Simulation summary

## Ba8GaRh7F40 (space group P-1), (010) surface
r2SCAN results
remark: may be polar
specific surface energy: 0.6 J/m²

## rhombohedral Ga3TiZn3 (space group R-3m, no. 166)
r2SCAN results
remark: with most of the surface rearranged
equilibrium crystal shape (ECS) elongation: 1
equilibrium morphology flatness: 1.18
Wulff area ratio A_{hkl}/A_total for the dominant form: 48 %
⟨γ⟩_Wulff: 1.163 J/m²
nanoparticle formation energy (size 5 nm): -0.062 eV atom⁻¹
sphericity of the Wulff shape: 0.93